{"compound": "Sr4Bi2O", "space_group": "I4/mmm", "method": "hybrid DFT (HSE06)", "calculated band-gap energy [eV]": 1.45}
{"compound": "K2PtCl6-type Rb2HfCl6", "system": "(111) facet, 11.7 Å thick layer", "method": "DFT (r2SCAN)", "calculated band-gap energy [eV]": 4.67}
{"compound": "monoclinic Si6CSn3Ge2", "space_group": "#5", "method": "DFT (PBEsol)", "calculated band-gap energy [eV]": 0.00}
{"compound": "orthorhombic Sc2ZrNiAu2Al3", "space_group": "#38", "method": "DFT (LDA)", "calculated band-gap energy [eV]": 0.00}
{"compound": "rhombohedral UO2F2", "space_group": "#166", "system": "2D sheet, 1L", "method": "HSE06+D3(BJ)", "calculated band-gap energy [eV]": 5.10}
{"compound": "Zn4STeSe2", "space_group": "Pm", "method": "hybrid DFT (HSE06)", "calculated band-gap energy [eV]": 1.89}
{"compound": "CsO4Br", "space_group": "I41/amd", "system": "(001) surface, 18.5 Å film", "method": "HSE12s", "calculated band-gap energy [eV]": 6.27}
{"compound": "monoclinic AgPbAsS3", "space_group": "#14", "method": "hybrid DFT (HSE06)", "calculated band-gap energy [eV]": 2.05}